At the HSE level, orthorhombic Hg2Zn2O2(SO4)2·H2O (Pbcm) shows a computed band gap of 4.0 eV.

At the HSE level, La10S19 (P42/n) shows a computed band gap of 1.4 eV.

According to r²SCAN+rVV10, tetragonal AgSbCl6 (P42/m) has a computed band gap of 1.5 eV.

According to r²SCAN+rVV10, monoclinic In5Bi2Te (Cm) has a computed band gap of 0.0 eV.